First-principles data

Task: estimate the r2SCAN+rVV10 result for hexafluoroacetylacetone (enol) adsorbed on fluorinated α-Al2O3(0001), with 15.3 bridging F per nm² (adsorbed as the whole molecule, 0.73 per square nanometre) (remark: not checked against measurements).
Answer: adsorption energy, defined as E(adsorbate/surface) − E(surface) − E(free adsorbate) -0.57 eV

Task: estimate the B2GP-PLYP-D3(BJ)//ωB97X-D3(BJ) result for the gas-phase dissociative ionization e⁻ + GaMe(NMe3) → Ga(NMe3) + CH3⁺ + 2 e⁻ (remark: not checked against measurements).
Answer: minimum energy thermochemically required for the reaction at 0 K 12.36 eV

Q: What does transition-state theory on r2SCAN+rVV10 give for the reaction HfCl4 → HfCl3* + Cl* at a full inhibitor layer of trichloro(propyl)silane (bound by Si(nPr)Cl3 → SiC3H7Cl* + 2 Cl*; 1.3 per nm²) on clean Ru(0001) (1.57 nm² surface unit cell, gas-phase pressure of 10 Pa) (remark: not checked against measurements; a higher saddle may lie on the way; the inhibitors move aside, over an unknown barrier; the product can fall back, so it assumes a further step that takes 1 s; with estimated vibrations)?
A: The log10 of the site-normalized net reaction rate in s⁻¹ at 150 °C, with competing channels neglected is 4.1, the log10 of the site-normalized net reaction rate in s⁻¹ at 250 °C, with competing channels neglected is 3.9 and the log10 of the site-normalized net reaction rate in s⁻¹ at 350 °C, with competing channels neglected is 3.6.

Task: estimate the r2SCAN on HSE06 geometries result for a substitutional Zn impurity at the Ga site in wurtzite GaN (charge 0, spin 1/2, about Cs symmetry, nucleus: Ga with 4 N at 1.93 to 1.95 Å, 1.94 Å from the atom with the most spin, mean of 2 alike).
Answer: e²qQ/h for ⁶⁹Ga 7.00 MHz and Voronoi atomic spin population ρ -0.003 electrons

Q: What does ωB97X-D3(BJ) give for gaseous MoPhCl5⁻ (doublet, anion of: pentachloro(phenyl)molybdenum)?
A: The ZPE correction is 2.645 eV.

Task: estimate the RPBE on rescaled r2SCAN geometries result for an unsupported 0.65-nm-thick nanosheet with (11-20) faces, made of hexagonal Pd2Si [P-62m] (10-atomic-layer slab with inequivalent surfaces, Pd termination on top, cleaved 0.44 Å above the next Pd layer) (remark: not checked against measurements).
Answer: energy ΔE above the bulk crystalline phase (T = 0 K) 0.354 eV atom⁻¹ and excess energy per unit nominal surface area at 0 K 1.27 J/m^2

Task: estimate the r²SCAN result for the 13 O atoms (those within 4 Å of the defect) at interstitial H (charge -1; as H on metal; nearest metals Ga at 1.6 Å, Ga at 1.7 Å, Ga at 2.9 Å, Ga at 3.1 Å and Ga at 3.2 Å) in amorphous In-Ga-Zn oxide (In:Ga:Zn = 1:4:1) (remark: not checked against measurements; a learned potential made the glass; usually not the lowest form at this charge; without the cell's charged background, about 0.2 eV higher per unit of positive charge).
Answer: average defect-induced change in the initial-state O 1s binding energy of the same atoms -0.26 eV

Task: estimate the r2SCAN+rVV10 result for a single Ru adatom on TiN(111), with a full layer of O in the places of the next N (unreacted with the surface) (remark: this method missed its lab check; an idealized termination).
Answer: atomic binding energy to the surface, referenced to the atom in vacuum (positive if bound) 2.89 eV

Q: What does RPBE//r2SCAN+rVV10 give for the reaction O-AlMe2* + H2O → O-AlMe(OH)* + CH4 (co-reactant's ligand exchange; following O-H* + AlMe3 → O-AlMe2* + CH4; the grafted Al is bonded to one O and one OH of the surface) on hydroxylated α-cristobalite SiO2(101) with 4.9 single silanols per nm² (surface supercell of 1.63 nm²) (remark: r2SCAN+rVV10 missed its lab check on barriers)?
A: The Ea from the adsorbed state is 0.90 eV, the energy of the transition state above the separated reactants is 0.17 eV and the Eb,rev referenced to the adsorbed products is 1.21 eV.

Q: What does ωB97M-V//ωB97X-D3(BJ) give for the gas-phase conversion of SiBr4 to SiBr3Cl via protonolysis by HCl with release of HBr?
A: The κ_Eckart (highest TS, 100 °C) is 1.1, the κ_Eckart (highest TS, 200 °C) is 1.1, the κ_Eckart (highest TS, 300 °C) is 1 and the κ_Eckart (highest TS, 400 °C) is 1.

Task: estimate the TASK on r2SCAN geometries result for 4H-SiC (P63mc) with As on 2.78% of the C sites (1.3×10²¹ cm⁻³) (periodic array of neutral dopants, site beside 4 Si (hexagonal), at the undoped r2SCAN lattice, site symmetry 3m, no spin-orbit coupling) (remark: not checked against measurements; another form is close in energy, and other methods may prefer it).
Answer: Fermi level referenced to the CBM in the charged, jellium-compensated undoped cell with as many conduction electrons 0.433 eV

Task: estimate the RPBE on r2SCAN geometries result for a substitutional W impurity at the Si site in cubic CoSi2 [Fm-3m] (rich conditions defined by equilibrium with the elemental solids or by vacancy formation energies falling to zero, other intermetallic or compound phases disregarded) (remark: not checked against measurements).
Answer: E_sol(W), Co-rich, μ_W = E_bulk(W) 0.25 eV and E_sol(W), Si-rich, μ_W = E_bulk(W) 0.87 eV

Task: estimate the scalar-relativistic r2SCAN result for an isolated system of one neutral tin atom and one neutral osmium atom (lowest-lying electronic state obtained).
Answer: highest occupied molecular orbital (HOMO) energy at r = 0.4 Å -4.92 eV, highest occupied molecular orbital (HOMO) energy at r = 0.45 Å -5.34 eV, highest occupied molecular orbital (HOMO) energy at r = 0.5 Å -3.88 eV, highest occupied molecular orbital (HOMO) energy at r = 0.6 Å -5.98 eV, highest occupied molecular orbital (HOMO) energy at r = 0.7 Å -5.64 eV and highest occupied molecular orbital (HOMO) energy at r = 0.8 Å -5.68 eV

Q: What does r²SCAN give for an O atom (bonded to 1 In, 1 Ga and 1 Zn; to 2 In, 1 Ga and 1 Zn without the defect; 2.30 Å from the defect) at an O vacancy (charge +2; the missing O was bonded to 1 In, 1 Ga and 2 Zn; nearest metals Zn at 2.1 Å, In at 2.5 Å, Ga at 2.6 Å, Zn at 2.7 Å and Zn at 3.5 Å) in amorphous In-Ga-Zn oxide (In:Ga:Zn = 4:2:3) (remark: such values missed their lab check; a learned potential made the glass; includes a lasting rearrangement of the glass)?
A: The C_Q (e²qQ/h) of ¹⁷O is 2.83 MHz and the ηQ is 0.55.

Task: estimate the r2SCAN+rVV10//rev-vdW-DF2 result for the reaction Al(N(CH3)2)3* + RhCl(CO)2* → Al(N(CH3)2)3Cl* + Rh(CO)2* on Al/Rh-terminated RhAl(110) (remark: the same calculation in rev-vdW-DF2 missed its lab check).
Answer: activation energy Ea (reference: reactants adsorbed separately) 1.07 eV

Task: estimate the harmonic transition-state theory on rev-vdW-DF2 result for the reaction SiH3SiH2SiH2* → SiH3SiH2* + SiH2* on Ru/Si-terminated CsCl-type RuSi(110) (remark: this method missed its lab check on barriers; an adsorbate has partly split; the barrier may be too low, as DFT didn't follow the whole path).
Answer: lg(k_fwd/s⁻¹) at 200 °C 4.6, lg(k_fwd/s⁻¹) at 300 °C 6.1 and lg(k_fwd/s⁻¹) at 400 °C 7.1

Q: What does RPBE on r2SCAN geometries give for gold on the copper sublattice at the γus configuration for (110) slip by 1/2[1-10] in cubic Cu [Fm-3m] (remark: not checked against measurements)?
A: The segregation energy at the site closest to the fault plane (negative = bound) is 0.004 eV and the ΔE_seg (most favorable site near the fault, negative = segregation favored) is -0.021 eV.

Task: estimate the rev-vdW-DF2 on r2SCAN+rVV10 geometries result for the reaction Si-N + H2O → Si-OH + H-N of one molecule with one Si-N bond in SiOCN (amorphous, 11 at% H, model formula Si40O40N18C10H14) (one site chosen for a low-lying product: 1.75 Å bond, attacked Si with 2 O and 2 N neighbors, leaving N with 3 Si neighbors, angles to the bond 125° and 126°) (remark: barely checked against measurements; the glass is a bond-switching model; probably about 0.2 eV too low, to judge by coupled cluster on molecules).
Answer: barrier height ΔE‡ relative to the infinitely separated molecule and glass 1.07 eV and activation energy relative to the molecule's lowest-energy state next to the bond 1.72 eV

Task: estimate the r2SCAN on HSE06 geometries result for a substitutional Ti atom in cubic diamond (C) (charge -1, spin 1/2, about D2d symmetry, nucleus: C with 4 C at 1.54 Å, 4.36 Å from the atom with the most spin, mean of 8 alike).
Answer: Voronoi atomic spin population ρ 0.002 electrons

Task: estimate the harmonic transition-state theory on optB88-vdW//rev-vdW-DF2 result for the reaction MoOI2* → MoOI* + I* on Si-terminated hexagonal MoSi2(10-11) (remark: the same calculation in rev-vdW-DF2 missed its lab check on barriers; the barrier may be too low, as DFT didn't follow the whole path).
Answer: lg(k_fwd/s⁻¹) at 200 °C 4.4, lg(k_fwd/s⁻¹) at 300 °C 5.8 and lg(k_fwd/s⁻¹) at 400 °C 6.7

Q: What does rev-vdW-DF2 give for Cr-for-W substitution in a freestanding 2H-phase WS2 monolayer (remark: a lower bound, as the guest's own compounds aren't counted; not checked against measurements)?
A: The formation energy in charge state 0, W-rich conditions, with Cr in equilibrium with bcc Cr is 0.56 eV and the formation energy in charge state 0, S-rich conditions, with Cr in equilibrium with bcc Cr is -1.93 eV.

Q: What does a collision-limit estimate on r2SCAN-D4//PBE0-D3(BJ) give for the gas-phase reaction Ni(CO)3(NCMe) → Ni(CO)2(NCMe) + CO (NCMe: acetonitrile) (remark: not checked against measurements)?
A: The log10(k∞,max/s⁻¹) at 200 °C is 4.5, the log10(k∞,max/s⁻¹) at 300 °C is 6.9 and the log10(k∞,max/s⁻¹) at 400 °C is 8.6.

Task: estimate the PBE0-D3(BJ) on r2SCAN+rVV10 geometries result for the reaction Si-CH3 + HBr → Si-Br + CH4 of one molecule with one Si-CH3 bond in organosilicate glass (SiCOH) with two methyl groups to three Si (modelled as Si27C18O45H54) (at one 1.85 Å bond picked as typical, with the attacked Si bonded to 3 O and 1 C, and the leaving C to 3 H and 1 Si at angles of 108°, 112° and 113° to the bond) (remark: not checked against measurements; the glass is a bond-switching model).
Answer: ΔE(free molecule + empty glass → pre-reaction complex) -0.35 eV

Q: What does HSE06 give for interstitial H near the interface of amorphous SiO2 on amorphous InGaZnO4 (model 2) (3.5 Å into the amorphous InGaZnO4 from interface 2, bonded to 1 O at charge +1, bonded to 1 Ga + 1 In at charge -1) (remark: one site in one model)?
A: The total spin moment in charge state -1 is 0.00 μB, the minimum bond length at the H atom (H–Ga bond), charge state -1 is 1.75 Å and the intrinsic atomic orbital charge, H atom, q = -1 is -0.22 e.